rSCAN gives Na2InGaTe4 [I-42m] a calculated smallest direct gap of 0.917 eV.
mBEEF gives Al₂CO [P4̄m2] a directional harmonic mean hole mass ⟨1/m_h*⟩⁻¹ of 0.710 m_0.